r2SCAN+SOC gives the (110) surface of Ir3Ga2Al [P4/mmm] (8.5 Å film) (remark: doubtful: it includes the strain energy of another functional's geometry) a surface formation energy of 1.5 J/m^2.
DFT-r2SCAN gives the (101) surface of Sc5Ru4Ga [P4/mmm] (9.4 Å film) an avg. NN distance rNN of 2.632 angstrom, a separation of the film's two opposite outermost atomic planes of 8.640 angstrom and a shortest interatomic distance of 2.515 angstrom.
PBEsol+DMFT predicts that a (101)-oriented intermetallic V2Mn3Al surface [#123] (8.2 Å thick layer) has a maximum PM-phase persistent d-shell moment of 3.650 Bohr magnetons and a largest instantaneous d-electron local moment of 3.768 Bohr magnetons.
DFT (LDA) gives Hf4Ti3CN6 [#160] (remark: doubtful: it includes the strain energy of another functional's geometry) an enthalpy of formation of -2.2 eV/atom.
vdW-DF2 gives Ti10TaNb [C2/m] a DOS near EF (about ±0.4 eV) of 1.712 states/eV per atom and a mixing energy relative to Ti5Ta and Ti5Nb in the Cmmm structure of 0.291 meV per atom.
SevenNet-0 (machine-learned potential) gives intermetallic Nb4WMo5 [#123] a cell volume per atom of 17 Å3/atom.
DFT (LDA) gives a (100)-oriented intermetallic CaMg5Cu2 surface [#71] (10.2 Å thick layer) (remark: doubtful) a DOS near EF (about ±0.2 eV) of 0.623 states/eV per atom.
DFT (LDA) gives Mg2CdS2Se [#36] a me* of 0.19 m₀.